First-principles data

With GGA-PBEsol, we obtain for the (101) surface of Zr3Fe2Rh [P4/mmm] (12.0 Å film) a calculated band gap of 0.00 eV.
Calculations on As substituting for P in a sheet of AgP2F12 (1 in 6) with GGA-PBEsol yield a ΔE_sub of 3.04 eV.
With AM05, we obtain for the neutral hafnium vacancy (V_Hf) in Hf2Pt2AlSb [Fdd2, no. 43] (24-atom supercell, elemental reference states) (remark: doubtful: it includes the strain energy of another functional's geometry) a formation energy E_f of 4.39 eV.
Calculations on boron on the tellurium site (B_Te) in rocksalt GaTe [Fm-3m, no. 225] (doped with 3.7% boron) with HSE06 hybrid DFT yield a density of states within about 0.4 eV of the Fermi energy of 0.340 states/eV per atom.
Calculations on the (101) surface of UCuSb2 [P4/nmm] (7.8 Å film) with r2SCAN meta-GGA yield a total magnetic moment per atom of 0.72 μB per atom.
With optB88-vdW, we obtain for the neutral vanadium vacancy (Vac_V) in TiV2 [Fd-3m, no. 227] (titanium-rich, 24 atoms/cell) (remark: doubtful: it includes the strain energy of another functional's geometry) a formation energy E_f of 0.82 eV.
With r2SCAN meta-GGA, we obtain for neutral yttrium on the hafnium site (Y_Hf) in Y2HfZrN4 [P2/m, no. 10] (32-atom supercell) an average outward relaxation of the first-neighbor shell around the defect of 0.097 Å and a max. displacement of host atoms of 0.101 Å.
Calculations on a neutral H interstitial in Hf4SnGe [P4/mcc] (24-atom cell) with r2SCAN meta-GGA yield a max. displacement of host atoms of 0.051 Å.
With vdW-DF2, we obtain for the (11-20) surface of BeHgZn2S4 [R3m] (3.8 Å film) a calculated band gap of 2.32 eV.
With GGA-PBEsol, we obtain for a (0001) film of Y4Ru2Ag (about 8 Å thick (on the ordered crystal's own axes), with La for the outermost Y) a WF of 2.27 eV.
Calculations on substitutional magnesium (Mg_W) (12-fold site) in A15 W (1/32 substitution) with SevenNet-0 (machine-learned potential) yield a ΔE_sub of 0.95 eV.
With GGA-PBEsol, we obtain for GaB5P6 [Cm, no. 8] a density of states within about 0.4 eV of the Fermi energy of 0.044 states/eV per atom.
Calculations on Sn substituting for Al (next to 4 Rh and 4 Ru) in Ru3RhAl4 [P4/mmm] (1 in 16) with HISS (remark: doubtful) yield a density of states within about 0.4 eV of the Fermi energy of 0.350 states/eV per atom.
Calculations on AgZn2Ga [R3m, no. 160] with PET-MAD-S 1.6 (machine-learned potential) yield a volume of 15.8 Å³ per atom.
Calculations on In5PAsSb3 [Imm2, no. 44] with GGA-PBEsol yield a bulk modulus B0 of 49 GPa.
With r2SCAN+D3(BJ), we obtain for neutral indium on the strontium site (In_Sr) (18-fold site) in Sr5InAl8 [R-3m, no. 166] (28-atom supercell, elemental reference states) a formation energy E_f of 1.39 eV.
With r2SCAN meta-GGA, we obtain for a (100)-oriented slab of RuCuAl4 (roughly 12 Å in thickness, outermost Al sites occupied by Ni) a density of states within about 0.2 eV of the Fermi energy of 0.489 states/eV per atom.
With SOGGA, we obtain for neutral vanadium on the tungsten site (site 2 of 2) in WVS2Se2 [Pm, no. 6] (24-atom supercell, elemental reference states) (remark: doubtful: it includes the strain energy of another functional's geometry) a formation energy E_f of -0.12 eV.
Calculations on the neutral platinum vacancy (V_Pt) (site 4 of 4) in Mn2Pt9Sn [P4/mmm, no. 123] (24-atom supercell) with r2SCAN meta-GGA yield an average outward relaxation of the first-neighbor shell around the defect of -0.035 Å and a max. displacement of host atoms of 0.141 Å.
With OFR2, we obtain for scandium on the yttrium site (Sc_Y) (next to 6 S) in Y3SeS2 [P-3m1, no. 164] (1/12 substitution) (remark: doubtful: it includes the strain energy of another functional's geometry) a ΔE_sub of 0.51 eV.
Calculations on a (110)-oriented slab of Cs2In2As2S (roughly 12 angstroms thick, using the ordered phase's crystallographic axes, outermost cesium atoms replaced by thallium) with GGA-PBEsol yield an electron affinity of 3.51 eV.
Calculations on a (1 1 0)-oriented surface of Nb5Pd4Au [P4/mmm, no. 123] (d_slab = 3.9 Å) with r2SCAN+SOC yield a WF of 4.15 eV.
Calculations on Ir10CoNi [Cm, no. 8] with GGA-PBEsol yield a ρ of 20.74 g/cm^3, a mean distance to the closest neighbouring atom of 2.637 Å, an a of 5.412 Å, a length of lattice vector b of 8.678 Å, a c of 7.085 Å and a β (conventional cell) of 101.0 °.
With r2SCAN meta-GGA, we obtain for a (001)-oriented slab of Ba4PtP (slab thickness of about 10 Å, surface indexed in the ordered cell) a calculated band gap of 0.00 eV.